compound  symmetry  case  theory  remark  result
B4PAsSb2  Amm2  +1.5% biaxial strain in the (010) plane, other dimensions held  vdW-DF3-opt2  -  energy relative to the unstrained structure 6.516 meV/atom; average in-plane normal stress (+ tensile, − compressive) 4.454 GPa
rhombohedral aluminum carbide  -  -1% uniaxial strain along [1-100]  GGA-PBEsol  -  energy relative to the unstrained structure 1.068 meV/atom; σ (uniaxial, tension positive) -2.857 GPa
YNbO4  I41/amd  +3% shear strain between [100] and [001]  GGA-PBEsol  -  energy relative to the unstrained structure 1.226 meV/atom; shearing stress (τ) 0.905 GPa
InTl2ScCl6  R3, no. 146  -3% uniaxial strain along [1-100]  MACE-MPA-0 (machine-learned potential)  -  energy relative to the unstrained structure 1.149 meV/atom; σ (uniaxial, tension positive) -0.344 GPa
Pt2RhSc  P4/mmm, no. 123  -1% uniaxial strain along [100]  PET-OMat-S (machine-learned potential)  -  energy relative to the unstrained structure 0.906 meV/atom; σ (uniaxial, tension positive) -1.824 GPa
PtRuZrSc  F-43m, no. 216  +2% biaxial strain in the (001) plane  HSE  doubtful  energy relative to the unstrained structure -2.446 meV/atom
zincblende beryllium oxide  -  +2% biaxial strain in the (110) plane  GGA-PBEsol  -  energy relative to the unstrained structure 7.882 meV/atom; average in-plane normal stress (+ tensile, − compressive) 9.828 GPa
ZnCd2MgSO3  Pm, no. 6  +0.8% uniaxial strain along [010]  GGA-PBEsol  -  energy relative to the unstrained structure 0.245 meV/atom; σ (uniaxial, tension positive) 0.630 GPa
In5As2Sb3  R3m, no. 160  +0.75% biaxial strain in the (11-20) plane  GGA-PBEsol  -  energy relative to the unstrained structure 0.884 meV/atom; average in-plane normal stress (+ tensile, − compressive) 0.607 GPa
Sc2InAlN4  P4mm  +0.75% biaxial strain in the (001) plane  r²SCAN  -  energy relative to the unstrained structure 1.279 meV/atom; average in-plane normal stress (+ tensile, − compressive) 2.686 GPa
Al2Ag2SSe3  C2, no. 5  +1.2% uniaxial strain along [100]  LDA  -  energy relative to the unstrained structure 0.461 meV/atom; σ (uniaxial, tension positive) 0.576 GPa
SrAgSi3  I4mm  -1.2% biaxial strain in the (110) plane  PET-MAD-S 1.6 (machine-learned potential)  -  energy relative to the unstrained structure 1.818 meV/atom; average in-plane normal stress (+ tensile, − compressive) -1.224 GPa
boron nitride  F-43m, no. 216  -1% biaxial strain in the (111) plane  r²SCAN  -  energy relative to the unstrained structure 4.363 meV/atom; average in-plane normal stress (+ tensile, − compressive) -11.35 GPa
Cd4S2SeTe  R3m  +1.5% uniaxial strain along [1-100]  Stillinger-Weber (force field)  -  energy relative to the unstrained structure 1.447 meV/atom; σ (uniaxial, tension positive) 1.128 GPa
Rh3La2Ge  R-3m, no. 166  -1.5% biaxial strain in the (0001) plane  PET-OMat-S (machine-learned potential)  -  energy relative to the unstrained structure 4.246 meV/atom; average in-plane normal stress (+ tensile, − compressive) -2.481 GPa
AlGa7S8  P3m1, no. 156  +1% uniaxial strain along [11-20]  r2SCAN+rVV10  -  energy relative to the unstrained structure 0.744 meV/atom; σ (uniaxial, tension positive) 1.100 GPa